Within r²SCAN, intermetallic La$_2$Cu [#140] is found to have an average DOS within approximately ±0.2 eV of the Fermi level of 1.158 states/eV per atom, a Drude ħω_p (rms average over x, y and z) of 3.221 eV, a basal-plane Drude plasma energy ħω_p of 3.071 eV, a ħω_p,c of 3.501 eV, a directionally averaged resistivity–mean free path product of 15.04 10⁻¹⁶ Ω m² and an ab-plane ρ × λ of 16.04 10⁻¹⁶ Ω m².